Calculated properties

rev-vdW-DF2 run on B at the coincidence interface of Ru(0001) with two sheets of graphene, one solute atom per 0.82 nm², matched at 13:16 surface cells, rotated by 13.9°, graphene strained by -1% and -1% (remark: not checked against measurements; an idealized interface, with no sites tried inside the graphene) finished: lowest segregation energy, referenced to an interstitial site in bulk Ru (negative values favour segregation) = -0.66 eV
DFT (PBEsol) run on boron segregated at the Ru(0001)∥N-terminated wz-AlN(000-1) coincidence interface, area per solute 0.76 nm², supercell with 4:3 surface cells, rotation angle 30°, in-plane strains in AlN of 0.5% and 0.5% (remark: not checked against measurements; an idealized interface, with no sites tried inside the AlN) finished: lowest segregation energy, referenced to an interstitial site in bulk Ru (negative values favour segregation) = -0.72 eV
RPBE run on H at the coincidence interface of Ru(0001) with N-terminated TiN(111), one solute atom per 1.01 nm², matched at 16:13 surface cells, rotated by 13.9°, TiN strained by 0.3% and 0.3% (remark: not checked against measurements; an idealized interface, with no sites tried inside the TiN) finished: lowest segregation energy, referenced to an interstitial site in bulk Ru (negative values favour segregation) = 0.03 eV